Formula, Space group, Method, Result, lab value
C₁₁H₁₆Cl₂N₂OPd, "C2, no. 5", r2SCAN+rVV10, C 2p PDOS per atom integrated over occupied states 2.8; occupied C 2p band center relative to the valence band maximum -5.10 eV; O 2p PDOS per atom integrated over occupied states 4.4; occupied O 2p band center relative to the valence band maximum -4.02 eV; Cl 3p PDOS per atom integrated over occupied states 5.5; occupied Cl 3p band center relative to the valence band maximum -1.81 eV, -
CdNaKO₂, "C2/c, no. 15", DFT (r2SCAN), magnitude of e²qQ/h at the O site 2.59 MHz; max. NQR freq. (O) 0.775 MHz, -
TlCuPu2Se4, Cmcm, hybrid DFT (HSE06), calculated energy gap 1.40 eV, -
Ba4EuPt3O12, C2/m, DFT (r2SCAN), Pt 5d PDOS per atom integrated over occupied states 7.6; DOS-weighted average of E − E_F over occupied Pt 5d states -4.08 eV; O 2p PDOS per atom integrated over occupied states 5.0; DOS-weighted average of E − E_F over occupied O 2p states -3.08 eV, -
Y₈P₃NTe₄, "R3̄m, no. 166", DFT (r2SCAN), average Bader charge of Y 1.75 e; average Bader charge of P -2.10 e; average Bader charge of N -2.07 e; average Bader charge of Te -1.40 e, -
Rh₅Zr₂Ge, "Pbam, no. 55", DFT (r2SCAN), C11 338 GPa; C12 133 GPa; C13 166 GPa; C22 340 GPa; C23 177 GPa; C33 319 GPa, -
K2AgSrCl5, Cmc21, r2SCAN + spin-orbit coupling, spin-splitting energy ΔE (VB) 38 meV; coefficient α of the SOC-induced valence-band spin splitting 0.47 eV Å; CB spin splitting 0.00 meV, -
Gd2Zn17, R-3m, DFT (r2SCAN), imaginary part of the interband dielectric function at 0.5 eV 89; imaginary part of the interband dielectric function at 0.75 eV 64; imaginary part of the interband dielectric function at 1 eV 44; imaginary part of the interband dielectric function at 1.25 eV 33; imaginary part of the interband dielectric function at 1.5 eV 34; imaginary part of the interband dielectric function at 2 eV 28, -
hexagonal MnK₂F₆, -, r2SCAN+U, shear modulus G 15.3 GPa; E 39.1 GPa; Poisson ratio 0.28; crystallographic density D_x 3.18 g/cm³; inverse volume compressibility 29.0 GPa; A_U 0.04, "density 2.93 g/cm³ (hexagonal, pycnometry)"
Co₆MnHf₅, "Immm, no. 71", DFT (r2SCAN), heat of formation -0.39 eV atom⁻¹, -
Ru₃NiHf₄, "Pmmm, no. 47", DFT (r2SCAN), ρ × λ (worst axis) 37.3 ×10⁻¹⁶ Ω m², -
Au₅ZrMg₄, "P4/mmm, no. 123", DFT (r2SCAN), average Bader charge of Mg 1.62 e; average Bader charge of Zr 1.57 e; average Bader charge of Au -1.61 e, -